Simulation summary

We ran DFT (r2SCAN) on a (001) slab of MgSiO3 in P-1 and found that its IP is 7.26 eV.

We ran DFT (r2SCAN) on a (10-11) slab of CaAs2O6 in P-31m and found that its IP is 7.39 eV.